Simulation summary

When orthorhombic RbI$_3$ (Fmmm) is calculated with rev-vdW-DF2, the crystal density is 4.13 g/cm3.
When orthorhombic CsTl$_3$I$_4$ (Cmmm) is calculated with G0W0 with spin-orbit coupling, the theoretical energy band gap is 3.48 eV.
When cubic HfOS (P2$_1$3) is calculated with DD-RSH-CAM with spin-orbit coupling, the theoretical energy band gap is 4.22 eV.
We ran r2SCAN+rVV10 on tetragonal Ti$_3$O$_5$F (P4/mmm) and found that its crystal density is 4.31 g/cm3, its energy of cohesion is 6.61 eV per atom and its DOS(E$_F$) is 0.098 per eV per atom.
Measurements on AgBr (Fm-3m) find a formation enthalpy of -100.37 kJ/mol (298 K). We ran DFT (r2SCAN) on orthorhombic AgBr (Cmmm) and found that its E$_{form}$ is -0.42 eV per atom.
We ran DFT (r2SCAN) on tetragonal Rb$_2$Hg$_3$Cl$_4$ (I4/mmm) and found that its E$_{form}$ is -1.18 eV per atom.
We ran DFT (r2SCAN) on tetragonal CaNi$_2$P$_2$ (I4/mmm) and found that its α$_{sol}$ (flat surface) is 50 %, its −ε′/ε″ (800 nm) is 0.00, its reflectance at 800 nm is 44 %, its visible light transmittance of a film 10 nm thick is 40 % and its difference in reflectivity between polarization directions at a wavelength of 800 nm is 12 points.
We ran r2SCAN+rVV10 on InGaS2 (Cm) (remark: without LO-TO splitting) and found that its maximum zone-center phonon frequency (no LO-TO splitting) is 329 cm^-1.
We ran DFT (LDA) on hexagonal Hf$_6$NiSb$_2$ (P$\bar{6}$2m) and found that its crystal density is 13.02 g/cm3 and its DOS(E$_F$) is 0.60 per eV per atom.
We ran phonons alone in PBEsol, at 300 K on rhombohedral RbCu$_2$Si (R$\bar{3}$m) and found that its electron λ$_{mfp}$(300 K) is 7.6 nm.
We ran DFT (r2SCAN) on cubic LiOsAl$_2$ (Fm$\bar{3}$m) and found that its bulk modulus is 146 GPa, its shear modulus μ is 69 GPa and its Young's modulus E is 180 GPa.
We ran phonons alone in r2SCAN, at 300 K on hexagonal BaHg$_3$ (P6$_3$/mmc) and found that its r2SCAN electron mean free path at room temperature is 2.6 nm.